an adatom of Mo on free-standing monolayer phosphorene was studied in r²SCAN+rVV10+SOC (remark: the same atoms are lower as another defect; such values missed their lab check), where its transition level above valence band (+1/0) equals -0.34 eV, its transition level below conduction band (+1/0) equals 1.37 eV, its transition level relative to the vacuum level (+1/0) equals -5.54 eV, its transition level above valence band (0/-1) equals 1.17 eV, its transition level below conduction band (0/-1) equals -0.14 eV and its transition level relative to the vacuum level (0/-1) equals -4.02 eV.